Q: What does rVV10 give for a sheet of ZrSnPtS6 in Cm (2 layers)?
A: The theoretical minimum direct energy gap is 1.374 eV.